r²SCAN+rVV10//rev-vdW-DF2 predicts that the reaction Ti(Cp)* + H* → Ti* + CpH* on Al-terminated γ-TiAl(110) (remark: this method puts whole depositions too far uphill; the energy of spin polarization is rev-vdW-DF2's; the slab's lower magnetic state isn't used) has a reaction energy (each species adsorbed separately) of 2.97 eV. rev-vdW-DF2 gives the reaction Al(CH3)* + H* → Al* + CH4* on Rh(111) (remark: this method puts whole depositions too far uphill) a reaction energy (each species adsorbed separately) of 0.61 eV. r²SCAN+rVV10//rev-vdW-DF2 predicts that the Langmuir–Hinshelwood step H2* + Br* → HBr* + H* on Al-terminated Al3Ti(110) (remark: not checked against measurements) has a reaction energy (each species adsorbed separately) of 1.19 eV. optB88-vdW//rev-vdW-DF2 predicts that SiH4* → SiH3* + H* on Mo(110) precovered with 8.0 O/nm² (1.12 nm² of surface per periodic cell) (remark: not checked against measurements; the layer rearranges into a higher form than its reference, and a lower one may exist; an adsorbed state may be short-lived; it may split as it lands) has a reaction energy (each species adsorbed separately) of 0.24 eV. optB88-vdW//rev-vdW-DF2 gives cyclo[C(CH3)(SiH)CHCHCHCH]* decomposition to adsorbed methylcyclopentadienyl and SiH* over Si-terminated PtSi(011) (indexed with b < a < c) (remark: not checked against measurements) a reaction energy (each species adsorbed separately) of 0.15 eV. rev-vdW-DF2//r²SCAN+rVV10 predicts that the reaction Mo(NMe2)4 → C8H23MoN4* + H* (by C-H scission, on the surface's metal atoms; Mo(NMe2)4 = tetrakis(dimethylamido)molybdenum) at a full inhibitor layer of bis(dimethylamino)dimethylsilane (bound by SiMe2(NMe2)2 → SiC4H12N* + C2H6N*; 1.1 per nm²) on bare TiN(100) surface (cell footprint 1.78 nm²) (remark: not checked against measurements; its electronic state is in doubt; other bonds change too) has a reaction energy (from the separated reactants to the adsorbed products) of 0.22 eV. r²SCAN+rVV10 gives the reaction RuO4 → RuO4* (between the inhibitors) at a full inhibitor layer of CF3COOH (bound by CF3COOH → C2O2F3* + ½ H2; 6.3 per nm²) on bare Ru(0001) (1.57 nm² cell) (remark: not checked against measurements; the inhibitors move aside, over an unknown barrier) a reaction energy (from the separated reactants to the adsorbed products) of -2.69 eV. rev-vdW-DF2 gives WO2Cl2* + SiH3* → WO2Cl* + SiH3Cl* on W(110) (remark: this method puts whole depositions too far uphill; a pose with a barely broken bond is lower) a reaction energy (each species adsorbed separately) of 0.14 eV. RPBE//rev-vdW-DF2 predicts that the reaction cyclo[CH(SiH)CHCHCHCH]* → (Cp)* + SiH* on Ru/Si-terminated CsCl-type RuSi(110) (remark: not checked against measurements) has a reaction energy (each species adsorbed separately) of 0.51 eV. RPBE//rev-vdW-DF2 gives the reaction CH* → C* + H* on Al/Sc-terminated Al3Sc(111) precovered with 13.8 Al per nm² (1.16 nm² cell) (remark: not checked against measurements) a reaction energy (each species adsorbed separately) of 0.81 eV. HSE06-D3(BJ)//r²SCAN+rVV10 predicts that the reaction H2 → H* + H* on amorphous MoO3 with 4.1 OH per nm² (a model of molybdenum's native oxide) (1.46 nm² cell) (remark: not checked against measurements; one patch of a glass that a learned potential made) has a reaction energy (from the separated reactants to the adsorbed products, with the surface annealed) of 0.84 eV. HSE06-D3(BJ)//r²SCAN+rVV10 gives the reaction Ru(PhEt)(Et-chd) → Ru(PhEt)* + Et-chd (Ru(PhEt)(Et-chd) = (1-ethyl-1,4-cyclohexadiene)(ethylbenzene)ruthenium) at a full inhibitor layer of acetylacetone (enol) (bound by Hacac + NH2* → C5H7O2* + NH3; 3.4 per nm²), less one molecule per cell, on a-Si3N4 with 4.3 NH2/nm² and 4.3 NH/nm² (cell footprint 1.16 nm²) (remark: not checked against measurements; its edge-sharing tetrahedra may be unusually reactive; its electronic state is in doubt; one patch of a glass that a learned potential made; the slab has a lower form) a reaction energy (from the separated reactants to the separated products) of 2.36 eV. r²SCAN+rVV10//rev-vdW-DF2 predicts that the reaction Ni(CH2CHCH2)(Cp)* + H* → Ni(CH2CHCH2)* + CpH* on Ni/Si-terminated NiSi(111) (remark: this method puts whole depositions too far uphill) has a reaction energy (each species adsorbed separately) of -2.12 eV. r²SCAN+rVV10//rev-vdW-DF2 gives the reaction Ti(N(CH3)2)2* → Ti(CH3NCH2)(N(CH3)2)* + H* on Si-terminated TiSi(210) (axes b < c < a) (remark: this method puts whole depositions too far uphill) a reaction energy (each species adsorbed separately) of 0.10 eV. rev-vdW-DF2//r²SCAN+rVV10 gives the reaction phenol → OPh* + H* (by O-H scission, opening one of the surface's Si-O bonds) on a-SiO2 slab with 4.1 surface OH per nm² (cell footprint 1.45 nm²) (remark: not checked against measurements; one patch of a glass that a learned potential made; the slab has a lower form) a reaction energy (from the separated reactants to the adsorbed products) of -0.71 eV. rev-vdW-DF2 predicts that *Mo(NH)I4 + *H → *Mo(NH)I3 + *HI over Mo/N-terminated β-phase Mo2N(001) (remark: this method puts whole depositions too far uphill; a pose with a barely broken bond is lower; close to its periodic image, so may depend on the cell's size; the program warned about an electronic state) has a reaction energy (each species adsorbed separately) of 1.09 eV. ωB97M-V//r²SCAN+rVV10 predicts that the reaction C5H9O2* + H* → tBuCOOH at a full inhibitor layer of pivalic acid (bound by tBuCOOH + OH* → C5H9O2* + H2O; 3.3 per nm²) on a-HfO2 slab with 6.7 surface OH per nm² (cell footprint 1.19 nm²) (remark: r2SCAN+rVV10 missed its lab check on layers' densities and losses; one patch of a glass that a learned potential made) has a reaction energy (to the separated products) of 2.68 eV. ωB97M-V//r²SCAN+rVV10 gives the reaction Ru(EtCp)(NC4H4) → RuC11H13N(H)* (in which the surface's O-H bond parts, with what it took from the surface in brackets; Ru(EtCp)(NC4H4) = (ethylcyclopentadienyl)(pyrrolyl)ruthenium) on a-Ta2O5 slab with 4.7 surface OH per nm² (cell footprint 1.27 nm²) (remark: not checked against measurements; one patch of a glass that a learned potential made; the path is probably at a poor site; the slab has a lower form) a reaction energy (from the separated reactants to the adsorbed products) of -1.76 eV. optB88-vdW//rev-vdW-DF2 gives the elementary step Al(C2H5)2(CH3)* + * → Al(C2H5)(CH3)* + C2H5* on Al-terminated Al3Ta(110) (remark: this method puts whole depositions too far uphill) a reaction energy (each species adsorbed separately) of 0.09 eV. r²SCAN+rVV10//rev-vdW-DF2 gives the loss of one O atom from adsorbed OCH(O)NCHO to the Cu(111) surface, leaving OCHNCHO* and O* (remark: not checked against measurements) a reaction energy (each species adsorbed separately) of -0.49 eV. optB88-vdW//rev-vdW-DF2 predicts that the reaction cyclo[CCCHCHCHCHCHCH]* → CHCHCHCHCCCHCH* on Si-terminated IrSi(011) (axes b < a < c) (remark: not checked against measurements) has a reaction energy (each species adsorbed separately) of -0.41 eV. optB88-vdW//rev-vdW-DF2 gives the reaction CH3CH2CH2* → CH3CH2CH* + H* on Ir(211) (remark: not checked against measurements) a reaction energy (each species adsorbed separately) of -0.50 eV. rev-vdW-DF2 gives the reaction Ni(tmeda)Cl2* + Al(CH3)3* → Ni(tmeda)Cl* + Al(CH3)3Cl* on Al/Ni-terminated NiAl(110) (tmeda: tetramethylethylenediamine) (remark: this method puts whole depositions too far uphill) a reaction energy (each species adsorbed separately) of -0.72 eV. rev-vdW-DF2 gives the forward step Co(CH3NC(CH3)NCH2)* → Co* + CH3NC(CH3)NCH2* on the mixed Co/Si-terminated CoSi(100) surface (remark: this method puts whole depositions too far uphill) a reaction energy (each species adsorbed separately) of 0.20 eV.